Computed values

rVV10 predicts that trigonal HfPt3Se6Te2 (P3m1, no. 156) has a density of states within about 0.4 eV of the Fermi level of 0.327 states/eV per atom.
DFT (r2SCAN) gives a neutral missing germanium atom (v_{Ge}) (site 8 of 10) in monoclinic Ge10SiC (Cm, no. 8) (36 atoms per supercell) a mean outward shift of the defect site's first shell of neighbours of -0.432 Å and a largest shift of a host atom of 0.577 Å.
r2SCAN+D3(BJ) gives Bi3SbSe2Te4 (Pm) a volume of 32 Å³/atom.
r2SCAN+rVV10 predicts that a 2D form of rhombohedral SiTe (R-3m, no. 166) (1-layer) has a cleavage energy of 0.3 J/m2.
WC predicts that neutral antisite nickel on the copper sublattice (Ni_{Cu}) in monoclinic Ru2NiCu (P2/m, no. 10) (32 atoms per supercell) has a density of states within about 0.4 eV of the Fermi level of 1.299 states/eV per atom.
r2SCAN+SOC gives the (001) surface of cubic PdBiAs (P2_13, no. 198) (film 6.3 angstroms in thickness) (remark: doubtful: it includes the strain energy of another functional's geometry) a surface energy of 0.5 J/m2.
HSEsol predicts that orthorhombic SrRh2Sn2 (Cmme, no. 67) has a density of states within about 0.4 eV of the Fermi level of 0.432 states/eV per atom.
DFT (r2SCAN) gives orthorhombic MgScPd5Pt (I2_12_12_1, no. 24) a mean distance from Pt to its 12 nearest neighbours of 2.793 Å.
hybrid DFT (HSE06) predicts that a silicon atom occupying an arsenic lattice site (Si_{As}) in tetragonal InGaAsSb (P4mm, no. 99) (1 of 8 replaced) has a density of states within about 0.4 eV of the Fermi level of 0.311 states/eV per atom.
DFT (r2SCAN) predicts that an yttrium atom occupying a lanthanum lattice site (Y_{La}) in rhombohedral LaScB2O6 (R-3, no. 148) (1 of 4 replaced) has a substitution energy of 0.0 eV.
hybrid DFT (HSE06) predicts that a (001) film of LaPtGa2 (about 9 Å thick (on the ordered crystal's own axes)) has a calculated band gap of 0.0 eV.
hybrid DFT (HSE06) gives Re substituting for Al (4-fold site) in theta-Al2O3 (C2/m) (1 in 12) (remark: doubtful: two programs disagree under PBEsol) a largest spin moment on one atom of 1.105 μB.